Calculated properties

## Si2CN4 (space group Aea2), Nb on C's site
DD-RSH-CAM results
Nb–N nearest-neighbour bond length for charge -3: 1.81 Å
distance of the Nb atom from the lattice site, charge -3: 1.25 Å
Nb–N nearest-neighbour bond length for charge -5: 1.84 Å
distance of the Nb atom from the lattice site, charge -5: 1.50 Å